First-principles data

When the (10-11) facet of CsNdTe2 (space group R-3m) is calculated with r2SCAN+rVV10, the surface energy is 0.47 J/m^2.